DFT results

With rev-vdW-DF2, we obtain for SiHCl3 on NiSi(111) with mixed Ni/Si termination and a dmap precoverage of 1.9 per nm² (1.54 nm² cell, dmap: 1-dimethylamino-2-propoxide) (remark: the layer has a lower arrangement that the search missed) a r_max(Cl–Si), adsorbate-internal bonds of 2.06 Å and an intramolecular Si–H bond length of the adsorbed species of 1.48 Å.